amorphous In-Ga-Zn oxide (In:Ga:Zn = 1:1:4), Zn atom (bonded to 4 O at 1.94 to 2.15 Å), defect-free, quenched sample 4 / HSE06 on r2SCAN geometries (remark: such values missed their lab check; a learned potential made the glass; the sign means little, as η is near 1) / zinc-67 quadrupolar coupling C_Q -23.5 MHz
SiH(CH3)3 adsorbed on the Mo(110) surface / detailed balance with unit sticking on optB88-vdW//rev-vdW-DF2 (remark: the same calculation in rev-vdW-DF2 missed its lab check on binding energies; some starts fell apart, so it may be short-lived) / desorption rate constant at 200 °C, log10(k/s⁻¹) 10.8 / desorption rate constant at 300 °C, log10(k/s⁻¹) 11.6 / desorption rate constant at 400 °C, log10(k/s⁻¹) 12.1
ZrO2 (polar orthorhombic Pca2₁) doped with Sr on 3.12% of the cation sublattice and charge-balanced by vacancies on 1.56% of O sites, epitaxially strained to the (111) plane of the polar phase at -3% biaxial strain, in its own lowest-energy orientation, single Zr31SrO63 SQS / r2SCAN+rVV10 / effective coordination number of Sr 6.3 / mean interatomic distance from Sr to its bonded neighbors 2.423 Å / effective coordination number of Zr 6.6 / mean interatomic distance from Zr to its bonded neighbors 2.122 Å / effective coordination number of O 3.3 / mean interatomic distance from O to its bonded neighbors 2.123 Å
CoI2 adsorbed on CoSi(100) exposing both Co and Si atoms / rev-vdW-DF2 / d(Co_ads–Si_surf), shortest 2.18 Å / minimum Co-Co bond length between adsorbate and surface 2.54 Å / d(I_ads–Co_surf), shortest 2.56 Å / longest Co-I bond length in the adsorbate 2.55 Å
gas-phase reaction MoOF4 + Si(NH2)(OSiH3)3 → Mo(NHSi(OSiH3)3)(OH)F4, second reactant: a molecular model of an amino group on oxide; surface modeled: silicon oxynitride / ωB97X-D3(BJ) / ΔS_r(T = 298 K, P = 1 bar) -201.5 J/(mol K) / change in zero-point energy on reaction 5.5 kJ mol⁻¹
the gas-phase reaction Bi(nPr)Cl2 → BiCl2 + nPr / a collision-limit estimate on ωB97M-V//PBE0-D3(BJ) (remark: not checked against measurements) / log10 of an upper bound on the high-pressure rate constant in s⁻¹ at 200 °C -2.5 / log10 of an upper bound on the high-pressure rate constant in s⁻¹ at 300 °C 1.4 / log10 of an upper bound on the high-pressure rate constant in s⁻¹ at 400 °C 4.1
one chlorine atom introduced into the amorphous Ti42Si8N50 structure, in one cell, at the highest saddle of the easiest endless path, with nearby atoms Ti 2.24, Ti 2.37, Si 2.44, Ti 2.47, N 2.57 Å away, without zero-point energy / PBEsol on rescaled r2SCAN geometries (remark: not checked against measurements; a most stable site has a host atom moved to another place, and a lower one may have been missed; for H in metallic glasses such barriers are mostly above the measured ones; a learned potential made the glass) / activation energy for diffusion 3.06 eV
gaseous Ta(NtBu)F2⁻, singlet, anion of: (tert-butylimido)difluorotantalum / ωB97X-D3(BJ) / Ta–N separation 1.785 Å / Ta–F distance (center to ligand) 1.924 Å / F–Ta–F angle 126 degrees / F–Ta–N angle 117 degrees
gaseous ZrI3, 10 Pa mixed with 100 Pa of N2 / unimolecular rate theory on r2SCAN-D4//PBE0-D3(BJ) (remark: the same calculation in ωB97M-V missed its lab check on main-group rates; a ground state's spin is unsure) / common logarithm of the upper bound to the total one-step unimolecular thermal decomposition rate in s⁻¹ at 100 °C -35.5 / common logarithm of the upper bound to the total one-step unimolecular thermal decomposition rate in s⁻¹ at 200 °C -25.4 / common logarithm of the upper bound to the total one-step unimolecular thermal decomposition rate in s⁻¹ at 300 °C -18.8 / common logarithm of the upper bound to the total one-step unimolecular thermal decomposition rate in s⁻¹ at 400 °C -14.3
monoclinic ZrO2 with 5.3 S-for-O substitutions per nm² on its originally clean (-111) facet, reaction O(surface) + 1/2 S2(g) → S(surface) + 1/2 O2(g), A = 1.33 nm² per surface cell / RPBE//r2SCAN+rVV10 (remark: not checked against measurements) / integral reaction energy at this coverage, averaged from zero coverage 1.88 eV
β-Si3N4 (0001) with surface densities of 6.0 nm⁻² for NH2 and 6.0 nm⁻² for NH, Si atom (in SiH2; bonded to 2 H, and to 2 N of the surface) of the adsorbed product of the step N-H* + N-SiH3* → (N)2SiH2* + H2 (earlier: SiH3(NiPr2) binds at N-H and loses NiPr2 as HNiPr2), surface coverage 0.67 nm⁻² / HSE06 ΔSCF on r2SCAN+rVV10 geometries (remark: its lab check passed, but had no case like this; the product may have lower forms) / binding energy E_b of the silicon 2p3/2 level with respect to the vacuum level of the surface without adsorbates (calibrated to one measured line) 104.71 eV / binding energy offset of the silicon 2p3/2 photoemission peak from the substrate's own peak 0.03 eV
zinc blende Si0.5Ge0.5, interstitial iron atom (Fe_i), an ordered alloy, charge +1, spin 3/2, about C3v symmetry, nucleus: Si with 4 Ge at 2.38 to 2.44 Å and 1 Fe at 2.50 Å, 2.5 Å from the atom with the most spin / r2SCAN on HSE06 geometries / site spin magnetisation (Voronoi-cell integration) 0.013 electrons